Within DFT (r2SCAN), HgZnAsBr in Pna21 is found to have a ΔH$_{f}$ of -0.47 eV/atom.

CaAlNbO$_{5}$ in Cc was studied in PBE0, where its average volume per atom equals 12.6 Å³/atom.

Within strained cells' stresses (r2SCAN+rVV10), MgZn$_{3}$Sb$_{4}$ in Pc (temperature: 600, bands: hse06, carriers: holes, doping: 19) is found to have a longitudinal elastic stiffness given to AMSET of 90 GPa.

Ba$_{2}$Pb in Fm$\bar{3}$m was studied in hybrid DFT (HSE06), where its average volume per atom equals 51.2 Å³/atom.

Within DFT (r2SCAN), Cu$_{2}$MoO$_{4}$ in C2/c is found to have a net magnetic moment μ of 0.00 Bohr magnetons per atom.

Ta$_{2}$VO$_{6}$ in P4$_{2}$/mnm (u: 4.0, double counting: following, bands: r2scan, kelvin: 600, wavelength: 633) was studied in r2SCAN+DMFT at 600 K with U = 4 eV and no U on the anions, paramagnetic, at long wavelengths, where its long-wavelength refractive index from DMFT equals 2.34.

Hg$_{3}$V$_{2}$O$_{6}$ in P$\bar{1}$ (carriers: electrons) was studied in hybrid DFT (HSE06), where its effective mass m* of electrons along the axis of smallest mass from the HSE06 hybrid functional equals 0.34 m0, its m$_{e}$* (HSE06, heaviest direction) equals 1.71 m0, its assured conduction-band density of states effective mass at the HSE06 level equals 0.88 m0, its HSE06 Fermi surface complexity factor for electrons equals 1.7, its assured electron complexity factor (HSE06) equals 1.7 and its minimum same-k energy spacing from the lowest conduction band to the next near the conduction band minimum in HSE06 equals 0.07 eV.

HfZrN2 in R-3m (compare: structure) was studied in DFT (LDA), where its band gap calculated within the local density approximation equals 0.00 eV.